DFT results

PBEsol predicts that V3SiN in Cmcm has a bulk modulus of 236 GPa.

r²SCAN gives Ge2SiO6 in Ibam a magnetic moment of 0.00 μ_B/atom.

r²SCAN predicts that Mg2CdO3 in Immm has a bulk modulus of 157 GPa.

r²SCAN+rVV10 predicts that the (100) facet of La2ZrO5 in Pnma has a γ_surf of 1.19 J m-2.

r²SCAN predicts that Sc3TaN4 in P6_3/mmc has a magnetic moment of 0.00 μ_B/atom.

derived from a search for surface states (r²SCAN+rVV10) predicts that CuN3 in I4_1/amd has a surface-to-bulk band gap ratio (semilocal DFT) of 94 %.

r²SCAN predicts that YWN2 in P-1 has a bulk modulus of 257 GPa.

an optimally tuned hybrid (PBE-based) gives MgMo2O7 in P2_1/c a short-range HFX fraction αSR (tuned) of 24.4 % and a position variance ⟨r²⟩ − ⟨r⟩² of the tuning Wannier function of 1.02 Å².